{"compound": "amorphous InGaZnO4 of low density (4.75 g/cm³)", "system": "O atom (bonded to 2 In and 1 Ga at 1.82 to 2.22 Å), defect-free, quenched sample 4", "method": "r²SCAN", "remark": "such values missed their lab check; a learned potential made the glass; the sign means little, as η is near 1", "¹⁷O quadrupole coupling C_Q (eQV_zz/h) [MHz]": 3.37, "EFG asymmetry parameter η": 0.97}